Simulation summary

compound, system, functional, absolute frequency of the imaginary mode [cm-1], net charge of the first reactant fragment from Hirshfeld population analysis [e]
"W(NH2)3Cl3 + NH3 → W(NH2)4Cl2 + HCl TS (protolysis, gas phase)", step 2 of 2 along the singlet reaction coordinate, ωB97X-D3(BJ), 226, -0.04